tetragonal IrNi$_{3}$CuAl$_{5}$ [P4mm], (110)-oriented surface, 8.2 Å thick film / HISS (remark: doubtful: it includes the strain energy of another functional's geometry) / surface energy 1.83 J/m²
tetragonal TiTa$_{2}$Mo$_{3}$ [P4/mmm], (110)-oriented surface, 6.7 Å thick film / r²SCAN / surface energy 2.67 J/m²
orthorhombic LaMn$_{2}$SiN [Cmcm], (100)-oriented surface, 3.8 Å thick film / PBEsol (remark: not the ground state) / surface energy 1.88 J/m²
orthorhombic TiIr$_{2}$ [Cmmm], (100)-oriented surface, 5.8 Å thick film / PBEsol / surface energy 3.32 J/m²
TaNb2W2Mo [Cmmm], (100) surface, 9.6 Å film / r²SCAN / surface energy 3.51 J/m²
RbLiTeCl6 [P312], (11-20) surface, 9.9 Å film / mBEEF (remark: doubtful: it includes the strain energy of another functional's geometry) / surface energy 0.25 J/m²
CuAl2-type dichromium boride, (100)-oriented surface, 10.2 Å thick film / PBEsol / surface energy 4.69 J/m²
Ba2PtAs2 [C2/m], (010) surface, 4.3 Å film / HSE06 (remark: doubtful: it includes the strain energy of another functional's geometry) / surface energy 0.58 J/m²